First-principles data

| Formula | Functional | Segregation energy per defect [eV] | Grain boundary energy [J/m²] | Excess volume [angstrom] |
|---|---|---|---|---|
| a (11-22) grain boundary in Ru with C in hole 1 | r²SCAN | -1.01 | 0.1 | 0.290 |